Formula & Case & Method & Lowest zone-center optical phonon frequency (negative if imaginary) [cm^-1] \\
\hline
Cu3Au-type VIr$_{3}$ & +1.5% uniaxial strain parallel to [001] & hybrid DFT (HSE06) & 98.80 \\